Simulation summary

At the r2SCAN meta-GGA level, tetragonal MoTa (P4mm) shows a density of states within about 0.2 eV of the Fermi level of 0.666 states/eV per atom. According to r2SCAN meta-GGA, the (100) surface of VWRu (P4/nmm) (6.1 Å film) has a density of states within about 0.2 eV of the Fermi level of 1.062 states/eV per atom. According to HSE06 hybrid DFT, the (11-20) surface plane of rhombohedral Co<sub>3</sub>Ni (R-3m) (6.1 Å thin film) has a density of states within about 0.2 eV of the Fermi level of 0.195 states/eV per atom, a spin polarisation near the Fermi level of 23.44 % and a largest spin moment on one atom of 2.215 μB. At the vdW-DF level, tetragonal Au<sub>3</sub>InSb<sub>2</sub> (I4/mmm) shows a density of states within about 0.2 eV of the Fermi level of 0.412 states/eV per atom. According to HSE06 hybrid DFT, the (110) surface plane of tetragonal Ir<sub>2</sub>TaTi (P4/mmm) (8.2 Å thin film) has a density of states within about 0.2 eV of the Fermi level of 0.640 states/eV per atom. At the HSE06 hybrid DFT level, hexagonal NNi<sub>3</sub> shows a density of states within about 0.2 eV of the Fermi level of 0.317 states/eV per atom. According to HSEsol, the (10-10) surface of Sc3RuGa2Al3 (P-62m) (17.2 Å film) has a density of states within about 0.2 eV of the Fermi level of 0.442 states/eV per atom. According to r2SCAN+rVV10, the (001) surface of NbRh8 (I4/mmm) (5.7 Å film) has a density of states within about 0.2 eV of the Fermi level of 1.554 states/eV per atom. According to DFT-LDA, the (010) surface of CsRbO2Cl (Cm) (9.7 Å film) has a density of states within about 0.2 eV of the Fermi level of 1.308 states/eV per atom. According to r2SCAN meta-GGA, the (111) surface plane of L12 Fe<sub>3</sub>Ni (Pm-3m) (4.0 Å thin film) has a density of states within about 0.2 eV of the Fermi level of 0.881 states/eV per atom, a spin polarisation near the Fermi level of -51.52 % and a largest spin moment on one atom of 2.973 μB. At the DFT (PBEsol) level, the (0001) surface plane of hexagonal Au<sub>3</sub>MgPd<sub>3</sub> (P6<sub>3</sub>/m) (9.3 Å thin film) shows a density of states within about 0.2 eV of the Fermi level of 0.286 states/eV per atom. According to r2SCAN meta-GGA, orthorhombic Al<sub>5</sub>LaNi<sub>2</sub> (Immm) has a density of states within about 0.2 eV of the Fermi level of 0.313 states/eV per atom.